First-principles data

a palladium tetrafluoride (110)/InGaO₃ (0001) stack was studied in r2SCAN+rVV10 with HSE06 band edges, where its valence band lineup (film measured from the substrate) equals -1.01 eV and its conduction band lineup (film measured from the substrate) equals -1.36 eV.